{"formula": "AlSeCl", "sg": "Pmmn", "xc": "HSE06+D3", "maximum distance from Cl to its first-shell neighbors [Å]": 2.358}
{"formula": "Ta2GaCl6", "sg": "C2/m", "case": "-0.5% biaxial strain in the (001) plane", "xc": "r²SCAN+rVV10", "maximum distance from Cl to its first-shell neighbors [Å]": 2.546, "ε⊥ (normal to the (001) plane) [%]": 0.211}
{"formula": "SbCl5", "sg": "P21/c", "case": "at 4 GPa", "xc": "r²SCAN+D3(BJ)", "maximum distance from Cl to its first-shell neighbors [Å]": 2.581, "volume change [%]": -16.59}
{"formula": "orthorhombic SiCl2F3I", "sg": "Cmce", "case": "0.5 GPa", "xc": "r²SCAN+D3(BJ)", "maximum distance from Cl to its first-shell neighbors [Å]": 2.517, "volume change [%]": -3.864}
{"formula": "orthorhombic CH2ClI", "sg": "Pna21", "case": "2 GPa", "xc": "r²SCAN+D3(BJ)", "maximum distance from Cl to its first-shell neighbors [Å]": 1.764, "volume change [%]": -14.40}
{"formula": "rhombohedral Ag2TeCl6", "sg": "R-3", "case": "-1% (11-20) biaxial strain", "xc": "r²SCAN+D3(BJ)", "remark": "doubtful", "maximum distance from Cl to its first-shell neighbors [Å]": 2.949}
{"formula": "triclinic C18H4Cl4N4S4", "sg": "P-1", "case": "1.5 GPa", "xc": "HSE06+D3", "maximum distance from Cl to its first-shell neighbors [Å]": 1.704, "volume change [%]": -9.579}
{"formula": "TlInCl6", "sg": "C2", "case": "-3.6% biaxial strain in the (001) plane", "xc": "HSE06+D3", "maximum distance from Cl to its first-shell neighbors [Å]": 2.580, "ε⊥ (normal to the (001) plane) [%]": 1.373}
{"formula": "orthorhombic chromium thiochloride", "sg": "Pmmn", "case": "-0.5% (001) biaxial strain", "xc": "rev-vdW-DF2", "maximum distance from Cl to its first-shell neighbors [Å]": 2.358, "ε⊥ (normal to the (001) plane) [%]": 0.542}
{"formula": "C12H36Cl12O6S6Tc3", "sg": "P-1", "xc": "r²SCAN+rVV10", "remark": "doubtful: two programs disagree under rVV10", "maximum distance from Cl to its first-shell neighbors [Å]": 3.058}
{"formula": "monoclinic C5H14ClN3", "sg": "P21/c", "case": "6 GPa", "xc": "HSE06+D3", "maximum distance from Cl to its first-shell neighbors [Å]": 2.219, "volume change [%]": -20.82}
{"formula": "monoclinic K4TlInCl6", "sg": "C2/m", "case": "+1.5% (010) biaxial strain", "xc": "hybrid DFT (HSE06)", "maximum distance from Cl to its first-shell neighbors [Å]": 3.253, "ε⊥ (normal to the (010) plane) [%]": -1.268}